Computed values

RPBE on rescaled rev-vdW-DF2 geometries gives Ga in place of one Sc atom 2.6 Å below the Sc-terminated ScSi(010) surface (axes c < a < b) (remark: the same calculation in rev-vdW-DF2 missed its lab check on pure metals; run without spin, though it may be magnetic; reference state: run without spin, though it may be magnetic) a segregation energy (from the like site 4.8 Å deep, negative if this site is favored) of -0.09 eV.
HSE06 on r2SCAN geometries predicts that the 24 In atoms in non-crystalline In-Ga oxide of metal composition In:Ga = 1:2 (quenched structure 5, no defects) (remark: such values missed their lab check, which had only other elements; a learned potential made the glass) has a mean size of the quadrupole coupling C_Q of ¹¹⁵In (over all) of 234 MHz, a mean size of the quadrupole coupling C_Q of ¹¹⁵In (over the 15 bonded to 5 O) of 232 MHz and a mean size of the quadrupole coupling C_Q of ¹¹⁵In (over the 9 bonded to 6 O) of 238 MHz.
r2SCAN gives an O atom (bonded to 1 In and 2 Ga; 2.41 Å from the defect) at interstitial H (charge -1; as H on metal; nearest metals Ga at 1.5 Å, Ga at 2.2 Å, Ga at 2.6 Å, Ga at 3.2 Å and Ga at 3.3 Å) in non-crystalline In-Ga oxide of metal composition In:Ga = 1:5 (remark: such values missed their lab check; a learned potential made the glass; usually not the lowest form at this charge; the sign means little, as η is near 1) a quadrupole coupling C_Q of ¹⁷O of 5.76 MHz and a field-gradient asymmetry η of 0.91.
LDA on r2SCAN+rVV10 geometries predicts that an unsupported 6-cation-layer (001) slab cleaved from ferroelectric o-Hf₀.₅Zr₀.₅O₂ (Pca21) (polar axis along c, alternating Hf and Zr planes, clean surfaces labeled by the as-cut polarization) (remark: not checked against measurements; the film left that phase as it relaxed, and what it became depends on the search) has a vacuum level at the polarization's positive face minus that at its negative face of 0.00 eV.
r2SCAN+rVV10 predicts that the etch step (*Si)(*SiH)2Si• + CH3Cl(g) → (*Si)(*SiH)2SiCl + CH3(g) (the dangling bond taking Cl from CH3Cl) on Si(110), with one H on each top Si atom (1.25 nm² cell) (remark: its k-points omit Γ, so the gap may be too wide) has a lowest unoccupied level of the slab (after the step, with any gaseous product gone, relative to vacuum) of -3.39 eV.
r2SCAN-D4//ωB97X-D3(BJ) gives the gas-phase dissociative ionization e⁻ + Hf(OMe)4(py) → Hf(OMe)3(py)⁺ + OCH3 + 2 e⁻ (py: pyridine) (remark: not checked against measurements) a thermochemical threshold energy at 0 K of 8.68 eV.
ωB97X-D3(BJ) gives the gas-phase protolysis Al(CH₃CH(CH₃)O)(CH₃)₂ + HBr → Al(CH₃CH(CH₃)O)(CH₃)Br + CH₄ a Al-C distance (reacting bond in the first reactant) of 1.95 Å, a Al-C Mayer bond order (reacting bond in the first reactant) of 1.08, a Hirshfeld charge on the Al in the first reactant of 0.61 e, a H-Br distance (reacting bond in the second reactant) of 1.42 Å and a H-Br Mayer bond order (reacting bond in the second reactant) of 0.99.
DD-PBE0 on HSE06 geometries predicts that the (Hᵢ + Ti(Hf)) complex in ferroelectric orthorhombic HfO₂ (charge 0, spin 1/2, about C1 symmetry, nucleus: Ti with 7 O at 2.08 to 2.34 Å and 1 H at 2.30 Å, part of the defect and with the most spin) (remark: not checked against measurements; the electron may be partly the host's own) has a quadrupole coupling eQVzz/h of ⁴⁷Ti of 55.6 MHz.
r2SCAN gives CoAl intermetallic (Pm3̄m, No. 221) ([111] tensile test at a constant confining pressure of 8 GPa, other stresses relaxed, stress and strain measured from the hydrostatically compressed state) (remark: run without spin, though a magnetic state lies lower at the highest stress) a distance between the Co-Al neighbours that the load stretches most (at 12.5% tensile strain) of 2.714 Å, a distance between the Co-Al neighbours that the load stretches most (at 15% tensile strain) of 2.774 Å, a distance between the Co-Al neighbours that the load stretches most (at 17.5% tensile strain) of 2.834 Å, a distance between the Co-Al neighbours that the load stretches most (at 20% tensile strain) of 2.895 Å, a distance between the Co-Al neighbours that the load stretches most (at 22.5% tensile strain) of 2.955 Å and a distance between the Co-Al neighbours that the load stretches most (at 25% tensile strain) of 3.015 Å.
harmonic transition-state theory on RPBE//rev-vdW-DF2 gives the reaction AlCl3* → AlCl2* + Cl* on Al/Sc-terminated Al3Sc(111) precovered with 7.7 Br per nm² (1.16 nm² cell) (remark: the saddle has no imaginary mode on a rigid slab; may be too fast, as any rise to the separated fragments isn't counted) a log10 of the forward rate constant in s⁻¹ (200 °C) of -12.5, a log10 of the forward rate constant in s⁻¹ (300 °C) of -8.3, a log10 of the forward rate constant in s⁻¹ (400 °C) of -5.3 and a log10 of the reaction probability per collision from the gas (300 °C, if the layer doesn't block it) of -25.5.
DD-r2SCAN gives the (S(N) + Cd(Ga)) complex in hexagonal GaN (most favourable atomic arrangement for each defect charge) (remark: not checked against measurements) a lowest principal value of the elastic dipole (positive if it expands the crystal) (charge +1, Fermi level at the valence band top) of 23.4 eV, a middle principal value of the elastic dipole (positive if it expands the crystal) (charge +1, Fermi level at the valence band top) of 26.6 eV and a highest principal value of the elastic dipole (positive if it expands the crystal) (charge +1, Fermi level at the valence band top) of 29.3 eV.
r2SCAN on r2SCAN+rVV10 geometries gives a surface Ir atom (bonded to 9 Ir, and to Br and Ti of the adsorbate; 1.2 Å below the adsorbate-free surface's top heavy atom) beside intact adsorbed TiBr4 on Ir(111) surface with a 1/4 ML (2×2) oxygen overlayer in fcc hollow sites (adsorbate coverage of 0.98 per nm²) (remark: at best metastable, as a reacted form is lower; a bond of the surface opens) a Bader charge of Ir (ground state) of -0.03 e and a Bader charge of Ir (with the core hole, counting its charge) of -0.18 e.
LC-ωPBE-D3(BJ)/SMD//B3LYP-D4 gives Si–Si bond rupture in aqueous medium with NH₂O⁻ as the etching species (silicon represented by the cluster SiH₂(OH)–SiH₃) (3 additional explicit water molecules, 1 M etchant, associative pathway, not the lowest path found) (remark: this method missed its lab check) a Gibbs energy barrier at 25 °C (largest rise from the reactants or any minimum reached first) of 47.7 kJ/mol.
r2SCAN+rVV10 predicts that an α-In₂Se₃-type monolayer of In₂SeTe₂ (Se-In-Te-In-Te from the bottom) (fixed-cell uniform reversal beginning at 4-fold metal down, 6-fold up, s measured as path length over all atoms, polar form with bottom 4-fold metal) (remark: not checked against measurements; rough, as the gap is nearly or fully closed) has an electrostatic potential step at s = 2.87 Å (vacuum above minus below) of 0.43 V, an electrostatic potential step at s = 3.31 Å (vacuum above minus below) of 0.83 V, an electrostatic potential step at s = 3.75 Å (vacuum above minus below) of 1.06 V, an electrostatic potential step at s = 4.04 Å (vacuum above minus below) of 1.17 V, an electrostatic potential step at s = 4.45 Å (vacuum above minus below) of 1.28 V and an electrostatic potential step at s = 4.86 Å (vacuum above minus below) of 1.34 V.
RPBE predicts that Zr diffusion along the coincidence-site-lattice interface between Cu(111) and Ti(0001) (commensurate 4:3 supercell, rotated 30°, with Ti strained -0.6%/-0.6%) (remark: the same calculation in r2SCAN missed its lab check; an idealized interface) has a segregation energy from its most stable site in bulk Cu (negative if bound) of -0.16 eV.
rev-vdW-DF2//r2SCAN+rVV10 predicts that the removal of one surface atom as CH(g) on diamond(100)-(2×1), with one H on each dimer atom, after adsorbing 1.0 O per nm² (1.01 nm² cell) (remark: not checked against measurements; a rebuilt layer, which a real surface needn't reach; an upper bound) has a removal energy (at the easiest site found, with any ligands taken from the surface) of 8.47 eV.
DD-r2SCAN predicts that the (Ga(Zn) + Cu(Zn)) complex in B4 ZnO (most favourable atomic arrangement for each defect charge) (remark: not checked against measurements) has a relaxation volume (charge 0) of 0.8 Å³, a slope of the formation energy with tensile biaxial strain in the (001) plane (charge 0) of 0 meV/%, a slope of the formation energy with tensile strain under uniaxial stress along [100] (charge 0, minimum over orientations) of -4 meV/% and a slope of the formation energy with tensile strain under uniaxial stress along [100] (charge 0, maximum over orientations) of 3 meV/%.
r2SCAN predicts that the point defect Agᵢ in ZB GaAs (charge +1, atom: Ga with 4 As at 2.40 to 2.54 Å and 1 Ag at 2.62 Å, 2.6 Å from the defect) has a Bader charge of Ga (ground state) of 0.63 e and a change in the Bader charge of Ga (from the perfect crystal) of -0.04 e.
HSE06 predicts that the point defect Cu(Ge) in tetragonal GeO₂ (charge 0, spin 3/2, about Cs symmetry, nucleus: Cu with 6 O at 1.90 to 1.98 Å, part of the defect and with the most spin) has a net spin on the atom (in its Voronoi cell) of 1.129 electrons, a net s spin on the atom (in its PAW sphere) of -0.008 electrons, a net p spin on the atom (in its PAW sphere) of -0.013 electrons and a net d spin on the atom (in its PAW sphere) of 1.152 electrons.
RPBE//rev-vdW-DF2 predicts that SiH₂CH₃ on the Si-terminated (112) surface of tetragonal WSi₂ bearing 4.8 CH₃ species per nm² (slab area 1.24 × 10⁻¹⁴ cm² per cell) (remark: the same calculation in rev-vdW-DF2 missed its lab check on clean surfaces; the surface itself rearranges; an adsorbed state may be short-lived) has a change in adsorption energy from the clean surface (positive if weaker) of 1.41 eV.
r2SCAN+rVV10//rev-vdW-DF2 predicts that SiH₃CH₃* → CH₃* + SiH₃* on Ni-precovered, Si-terminated NiSi₂(111) (15.6 Ni/nm²) (slab area 1.15 × 10⁻¹⁴ cm² per cell) (remark: the same calculation in rev-vdW-DF2 missed its lab check on clean surfaces' barriers) has an activation barrier from the adsorbed reactant of 0.76 eV, a reverse activation barrier from the separately adsorbed products of 0.62 eV and an energy of the transition state relative to the gas-phase reactant of -1.20 eV.
r2SCAN gives a free-standing 2.95 nm thick (001) film of NbAs (I41md) (20 atomic layers, unlike faces with the top one Nb-terminated, with 8.3 N atoms/nm² adsorbed in an ordered layer on the top face) a density of states at the Fermi level (per atom of the conductor) of 0.220 states/(eV atom).
r2SCAN+rVV10 gives one Re atom on a free-standing octahedral (1T) TiS₂ monolayer missing one S atom from the upper face and a nearest S atom from the lower face (at its adsorption site) (remark: this method missed its lab check) a distance from the sheet's mid-plane of 1.54 Å.
r2SCAN gives the recoil ejection of P from the surface of bare (110)-oriented InP surface (T = 0 K, cell area A = 1.47 nm², outward recoil ⊥ surface, P bound to 3 substrate In atoms, height −0.01 Å relative to the topmost atom) a mean length of its P-In bonds to the surface (before the kick) of 2.53 Å, a Bader charge of the kicked P (before the kick) of -0.80 e and a mean Bader charge of the In bonded to it (before the kick) of 0.86 e.